Calculated properties

Within r2SCAN meta-GGA, an In atom (with a share of the trapped electrons; neighbours O at 2.14, 2.17, 2.19, 2.21 and 2.24 Å; nearest metal Ga at 2.74 Å; 4.63 Å from the defect) at interstitial H (charge -1; as a hydroxyl; nearest metals Ga at 2.5 Å, Ga at 2.7 Å, In at 2.8 Å, Ga at 3.2 Å and Zn at 3.2 Å) in amorphous InGaZnO4 (remark: a learned potential made the glass; it may ionize in a larger cell; metals trap two of the electrons, and in HSE06 such forms are almost never as stable as charge +1; includes a lasting rearrangement of the glass) is found to have a number of s electrons gained within the atom's sphere on introducing the defect of 0.06.